At the r2SCAN level, orthorhombic YRhSi (Pnma, no. 62) shows a width of the hyperbolic range of photon energy of 0.00 eV, a chroma C* of 3, a lightness L* of 73, a redness a* of -3, a yellowness b* of 2 and a least plasma energy over polarisations of 2.48 eV.

According to r2SCAN, Nb2In7C (R-3m) has a width of the hyperbolic range of photon energy of 0.00 eV, a chroma C* of 2, a lightness L* of 92, a redness a* of -1, a yellowness b* of 1 and a least plasma energy over polarisations of 3.98 eV.

At the r2SCAN level, hexagonal LiIrGa (P6₃/mmc, no. 194) shows a width of the hyperbolic range of photon energy of 0.00 eV, a chroma C* of 8, a lightness L* of 80, a redness a* of 0.00, a yellowness b* of 8 and a least plasma energy over polarisations of 5.19 eV.

According to r2SCAN, cubic Sc₂Rh₆C (Fm3̄m, no. 225) has a width of the hyperbolic range of photon energy of 0.00 eV, a chroma C* of 4, a lightness L* of 78, a redness a* of -3, a yellowness b* of -3 and a least plasma energy over polarisations of 5.18 eV.